compound  case  method  remark  result
transition state for the gas-phase protolysis reaction Al(C2H5)3 + CH3CH2OH → Al(CH3CH2O)(C2H5)2 + C2H6  along the singlet reaction coordinate  ωB97X-D3(BJ)  -  imaginary frequency magnitude 1252 1/cm; Al–H distance for the extra bond between the two reactants 1.80 angstrom; order of the additional aluminum-hydrogen bond between the two reacting species from Mayer analysis 0.13; total Hirshfeld charge of the reactant 1 fragment -0.05 e
first transition state in the aqueous cleavage of the Mo-O bond of MoO2(OH)-OMoO2OH (a cluster model of MoO3) by two HF  3 further explicit waters, etchant at 1 mol/L, its parts already together, a path on which the metal first binds the new group; at this point: Mo-F forms  B3LYP-D4/C-PCM  -  imaginary frequency magnitude 85 1/cm
transition state of the gas-phase protolysis MoO2(acac)2 + HI → MoO2(acac)I + Hacac  singlet path; Hacac: acetylacetone (enol), acac: acetylacetonate  ωB97X-D3(BJ)  -  imaginary frequency magnitude 34 1/cm; total Hirshfeld charge of the reactant 1 fragment 0.40 e
transition state of the gas-phase protolysis MoO2(acac)2 + CH3CH(CH3)OH → MoO2(CH3CH(CH3)O)(acac) + Hacac  singlet path; Hacac: acetylacetone (enol), acac: acetylacetonate  ωB97X-D3(BJ)  -  imaginary frequency magnitude 724 1/cm; total Hirshfeld charge of the reactant 1 fragment -0.07 e
the transition state of the gas-phase ligand exchange NbHF4 + SiH4 → NbH2F3 + SiH3F  singlet path  ωB97X-D3(BJ)  -  imaginary frequency magnitude 284 1/cm; Nb–Si distance for the extra bond between the two reactants 3.03 angstrom; order of the additional niobium-silicon bond between the two reacting species from Mayer analysis 0.23; total Hirshfeld charge of the reactant 1 fragment -0.02 e
transition state of the gas-phase oxygen transfer Ir(C2H4)(acac) + N2O → IrO(C2H4)(acac) + N2  singlet path; acac: acetylacetonate  ωB97X-D3(BJ)  spin-contaminated  imaginary frequency magnitude 1294 1/cm; length of the shorter additional bond between the reactants (Ir-N) 2.86 angstrom; Mayer bond order of the shorter additional Ir-N bond between the two reactants 0.15; d(Ir–N) of the longer extra bond linking the two reactants 3.67 angstrom; MBO(Ir–N) for the longer additional inter-reactant bond 0.15; total Hirshfeld charge of the reactant 1 fragment 0.07 e
the transition state of the gas-phase ligand exchange TiI4 + GeH4 → TiHI3 + GeH3I  singlet path  ωB97X-D3(BJ)  -  imaginary frequency magnitude 198 1/cm; Ti–Ge distance for the extra bond between the two reactants 3.31 angstrom; order of the additional titanium-germanium bond between the two reacting species from Mayer analysis 0.17; total Hirshfeld charge of the reactant 1 fragment -0.05 e
the transition state of the gas-phase protolysis SiClI2CH3 + HI → SiClI3 + CH4  singlet path  ωB97X-D3(BJ)  -  imaginary frequency magnitude 548 1/cm; Si–H distance for the extra bond between the two reactants 1.80 angstrom; order of the additional silicon-hydrogen bond between the two reacting species from Mayer analysis 0.19; total Hirshfeld charge of the reactant 1 fragment 0.23 e